Computed values

In experiments on LaPdSi3 (I4mm), the superconducting temperature is 2.6 K (BaNiSn3 type). tetragonal LaPdSi3 [#107] was studied in anisotropic Eliashberg theory in PBEsol, where its superconducting temperature by anisotropic Eliashberg theory equals 0.4 K.

Within r²SCAN, HfTiOs2 [Fm-3m] is found to have a phonon-limited resistivity at 300 K along the best direction in r2SCAN of 5.66 μΩ cm, a ratio of the highest to the lowest resistivity by direction in r2SCAN of 1, a phonon-limited resistivity at 77 K by Ziman's formula in r2SCAN of 0.73 μΩ cm, a rise of the phonon-limited resistivity with temperature at 300 K in r2SCAN of 0.375 % per K, a Drude lifetime of the electrons at 300 K of 84.4 fs and a plasma energy in r2SCAN of 3.20 eV.

CaCu3Ti4O12 [Im-3] was studied in r²SCAN+U, where its magnetic moment equals 0.00 μB/atom.

Within HSE, hexagonal Sr3AsN [#194] is found to have a calculated band gap of 1.23 eV.

Within r²SCAN, BaNi2Ge2 [I4/mmm] is found to have a width of the hyperbolic range of photon energy of 0.00 eV, a chroma C* of 11, a lightness L* of 71, a redness a* of 9, a yellowness b* of 6 and a least plasma energy over polarisations of 3.25 eV.

monoclinic PbSnF4 [#13] was studied in r²SCAN+rVV10, where its volume equals 16.1 Å³/atom.

Within r²SCAN, CsY3Zn4Se2 [R-3m] is found to have a volume of 25.4 Å³/atom.

NaTl2GaF6 [Fm-3m] was studied in r²SCAN, where its static dielectric constant equals 17.3.

Pb(OH)Cl [C2/m] was studied in r²SCAN+rVV10, where its largest Brillouin figure n⁷p²/ρv equals 433.9 10⁻⁹ m² s/kg, its change of the mean refractive index with pressure equals 21.16 10⁻³ per GPa, its largest stress-optic coefficient equals 23.03 per TPa and its largest acousto-optic figure of merit for longitudinal sound equals 35.1 10⁻¹⁵ s³/kg.

Within r²SCAN+D3, cubic K3NbS4 [#217] is found to have a calculated band gap of 2.49 eV.

Within r²SCAN, rhombohedral MgSc2O4 [#160] is found to have a magnetic moment of 0.00 μB/atom.

tetragonal K2TeCl4 [#123] was studied in r²SCAN, where its calculated Kane energy of the transition across the least direct gap equals 0.00 eV.

tetragonal YTiO3Cl [#129] was studied in HSE, where its calculated band gap equals 4.07 eV.

Within r²SCAN, tetragonal NbNi2Si2 [#139] is found to have a magnetic moment of 0.00 μB/atom.

Within GGA-PBEsol, tetragonal LuSbTe [#129] is found to have a volume of 26.1 Å³/atom.

Within r²SCAN, tetragonal PbBi2Ta2O9 is found to have a density-of-states mass of the electrons of 0.52 mₑ, an electron mass in the lightest direction of 0.39 mₑ, an electron mass in the heaviest direction of 1.00 mₑ, an electrons' distance to the next band at their edge of 0.18 eV, a density-of-states mass of the holes of 2.49 mₑ and a hole mass in the lightest direction of 0.59 mₑ.